Calculations on an additional In atom in carbon-doped oxide (SiCOH) with one methyl per Si atom (q = 0, ensemble mean over amorphous models, lowest-energy site in each) with DFT (r2SCAN) (remark: this method missed its lab check; the glass is a bond-switching model) yield a d_min(In–X), X = any neighbouring atom of 2.79 angstrom.
With DFT (r2SCAN), we obtain for borosilicate glass with 4 B per 15 Si and one extra In atom (q = 0, ensemble mean over amorphous models, lowest-energy site in each) (remark: this method missed its lab check; the glass is a bond-switching model) a d_min(In–X), X = any neighbouring atom of 2.75 angstrom.
With DFT (r2SCAN), we obtain for an extra In atom in porous organosilicate glass (SiCOH) with two methyl groups to three Si (q = 0, ensemble mean over amorphous models, lowest-energy site in each) (remark: this method missed its lab check; the glass is a bond-switching model) a d_min(In–X), X = any neighbouring atom of 2.91 angstrom.